When WSSe in No. 6 is calculated with r2SCAN+D3(BJ), the lattice constant a is 5.595 Å, the lattice constant b is 3.233 Å, the lattice constant c is 12.79 Å, the density is 8.469 g/cm³, the mean distance to the nearest neighbour is 2.446 Å and the β of the conventional cell is 90.43 °. When SrNi2Sn2 in No. 139 is calculated with SevenNet-0 (machine-learned potential) (remark: without LO-TO splitting), the top optical phonon is 185 cm-1. When ordered Ti2GaSn2.5Ge0.5 in No. 8 is calculated with vdW-DF-C09, the density of states within about 0.4 eV of the Fermi level is 0.440 states/eV per atom. We ran rSCAN on Hf4GaGeB2 in No. 187 and found that its density of states within about 0.2 eV of the Fermi level is 0.416 states/eV per atom.